Simulation summary

* Cu(111) (clean surface), reaction C4H10N* + H2O → BuNH2 + OH* at a full inhibitor layer of butylamine (bound by BuNH2 → C4H10N* + ½ H2; 6.1 per nm²), 1.48 nm² cell, gas at 10 Pa: transition-state theory on optB88-vdW//r²SCAN+rVV10 (remark: r2SCAN+rVV10 missed its lab check on layers' densities and losses; with estimated vibrations) Arrhenius desorption energy E_des of the gaseous product, T = 250 °C 0.70 eV, 250 °C desorption rate constant of the gaseous product, as log10(k/s⁻¹) 12.2
* bare (-111)-oriented monoclinic HfO2 surface, ordered monolayer of the carboxylic acid C11H5F17O2 (R-COOH → RCOO* + H*, R = 1H,1H,2H,2H-perfluorodecyl, H* on a surface anion): rev-vdW-DF2 (remark: this kind of calculation missed its lab check) optimal packing density in terms of energy per molecule, comparing 2.29 and 3.44 2.29 molecules/nm²
* zinc-blende Si0.5Ge0.5, Ge_i defect, an ordered alloy, net spin 1 μB at charge +1 and 0 μB at charge 0, in a metastable form at charge +1: HISS + one-dimensional multiphonon theory with HSE06 coupling (remark: one charge is never the lowest (negative U); the same atoms are lower as another defect; one vibration describes it poorly; from an extrapolated curve; other routes probably dominate; such values missed their lab check badly, and real capture can be far faster) direct MPE electron capture cross section at 300 K (initial charge +1) 5.9e-22 cm²
* ZnO (P63mc) with Si on 1.39% of the Zn sites (5.9×10²⁰ cm⁻³), periodic array of neutral dopants, at the undoped r2SCAN lattice, no spin-orbit coupling: LAK on r²SCAN geometries (remark: not checked against measurements) band velocity at the Fermi surface normalized to the undoped band's (corrected for the dopant array's band folding) 1, spectral weight retained by the unfolded band at E_F 97 %, Si-derived fraction of the band at the Fermi level E_F 0.3 %, replaced-atom character of the undoped band at the Fermi surface 0.6 %
* R3m InGaZnO4 with 25% of the Zn atoms replaced by Nb (3.1×10²¹ cm⁻³), crystal with Ga and Zn in separate layers, periodic array of neutral dopants, at the undoped r2SCAN lattice, no spin-orbit coupling: TASK on r²SCAN geometries (remark: not checked against measurements) calculated undoped host band gap 2.669 eV
* Σ15 (5-12)[11-2] symmetric tilt grain boundary in CsCl-type NiAl: RPBE (remark: not checked against measurements) separation work 2.76 J m-2
* W (Im-3m, no. 229), in hydrostatic tension: r²SCAN triaxial stiffness 3B (3 times the bulk modulus of elasticity) 970 GPa
* monoclinic HfO2, space group P21/c, with Si substituted on 6.25% of the cation sublattice, clamped to the polar phase's (001) plane at -1% biaxial strain, in its own lowest orientation, one quasi-random Hf30Si2O64 cell: LDA (remark: not checked against measurements; the monoclinic phase is strongly distorted) calculated band gap (counting any defect levels) 4.08 eV
* rock-salt YBi (Fm-3m), r2SCAN structure: HSE06 + Boltzmann transport with a constant relaxation time (remark: the same calculation in r2SCAN missed its lab check on Hall coefficients for a constant mean free path; without dispersion, so weakly bound layers or chains may lie too far apart; the mean Hall coefficient's sign depends on the scattering that is assumed) ordinary low-field Hall coefficient R_H at 295 K (negative for electrons) 20.3 ×10⁻¹⁰ m³/C
* Ta_3/graphene, lowest flat-lying form: r²SCAN+rVV10 r_min(Ta-Ta) within the cluster 2.45 Å, minimum distance to surface C atoms 2.20 Å, net Bader charge of the cluster 1.63 e, net spin magnetization of the cluster by Hirshfeld partitioning 0.9 Bohr magnetons, E_adh, frozen free-cluster reference (positive = bound) 3.48 eV
* an isolated pair of neutral N and Br atoms, lowest electronic state found, relative to the separate atoms: scalar-relativistic CCSD(T) (remark: not checked against measurements; less sure, as one determinant describes the pair poorly) pair potential V(r) at r = 0.3 Å 2067.8 eV, pair potential V(r) at r = 0.35 Å 1414.1 eV
* Pd2Si (P-62m, no. 189), Si_Pd-V_Pd pair: PBEsol (remark: the same calculation in r2SCAN missed its lab check on diffusion in compounds; its lowest form is 2 × Pd vacancy plus Si interstitial; a lower path may exist; may not be converged with the cell's size; may depend on the cell's size; the crystal distorts easily, so it may depend on the cell) activation energy for diffusion along c (formation + migration), stoichiometric crystal at 300 °C 4.18 eV